The 11 O atoms (those within 4 Å of the defect) at an O vacancy holding one H (charge +1; as H on metal; the missing O was bonded to 3 Ga; nearest metals Ga at 1.5 Å, Ga at 1.9 Å, Ga at 3.4 Å, Ga at 3.6 Å and Ga at 3.6 Å) in In-Ga-O in the amorphous phase (In:Ga at. ratio 1:5) was studied in DFT-r2SCAN (remark: not checked against measurements; a learned potential made the glass; includes a lasting rearrangement of the glass; without the cell's charged background, about 0.2 eV higher per unit of positive charge), where its average initial-state O 1s core-level binding energy shift relative to the same atoms in the defect-free structure equals -0.02 eV.
The 13 O atoms (those within 4 Å of the defect) at an O vacancy (charge +2; the missing O was bonded to 2 In and 1 Ga; nearest metals Ga at 2.0 Å, In at 2.3 Å, In at 2.6 Å, Ga at 2.9 Å and Ga at 3.7 Å) in amorphous In-Ga oxide (In:Ga = 2:1) was studied in DFT-r2SCAN (remark: not checked against measurements; a learned potential made the glass; without the cell's charged background, about 0.2 eV higher per unit of positive charge), where its average initial-state O 1s core-level binding energy shift relative to the same atoms in the defect-free structure equals 0.24 eV.